Compound & Symmetry & Functional & Result \\
\hline
In2LuAlSe6 & R3 & r2SCAN & density 6.081 g/cm³; mean distance to the nearest neighbour 2.616 Å; lattice constant a 6.813 Å; lattice constant c 18.45 Å; mean distance from Se to its 4 nearest neighbours 2.732 Å \\
CaNiAgSi$_{2}$ & I$\bar{4}$m2, #119 & r2SCAN & density 5.125 g/cm³; mean distance to the nearest neighbour 2.555 Å; lattice constant a 4.137 Å; lattice constant c 9.949 Å; mean distance from the Ag site to its 4 nearest neighbours 2.447 Å \\
IrCu & P4mm, #99 & r2SCAN & density 16.33 g/cm³; mean distance to the nearest neighbour 2.587 Å; lattice constant a 2.694 Å; lattice constant c 10.75 Å; mean distance from the Ir site to its 12 nearest neighbours 2.656 Å \\
HgMg$_{3}$SeTe$_{3}$ & Amm2, #38 & HSE06 & density 4.745 g/cm³; mean distance to the nearest neighbour 2.709 Å; lattice constant a 4.508 Å; lattice constant b 9.008 Å; lattice constant c 12.67 Å; mean distance from Mg to its 4 nearest neighbours 2.741 Å \\
Hg$_{3}$Zn$_{3}$Se$_{2}$S$_{2}$Te$_{2}$ & Cm, #8 & r2SCAN & density 6.595 g/cm³; mean distance to the nearest neighbour 2.483 Å; lattice constant a 15.58 Å; lattice constant b 4.242 Å; lattice constant c 10.09 Å; β of the conventional cell 105.6 ° \\
SrCo$_{2}$O$_{3}$ & Cmmm, #65 & r2SCAN & density 5.382 g/cm³; mean distance to the nearest neighbour 1.982 Å; lattice constant a 3.851 Å; lattice constant b 11.38 Å; lattice constant c 3.570 Å; mean distance from the Co site to its 4 nearest neighbours 1.893 Å \\
AgC$_{2}$N$_{3}$ & Cmcm, #63 & r2SCAN+D3(BJ) & density 3.576 g/cm³; mean distance to the nearest neighbour 1.334 Å; lattice constant a 3.397 Å; lattice constant b 5.892 Å; lattice constant c 16.14 Å; mean distance from the Ag site to its 2 nearest neighbours 2.044 Å \\
La$_{2}$SbTe & P4/mmm, #123 & r2SCAN & density 6.307 g/cm³; mean distance to the nearest neighbour 3.256 Å; lattice constant a 4.616 Å; lattice constant c 6.513 Å; mean distance from the Sb site to its 6 nearest neighbours 3.262 Å \\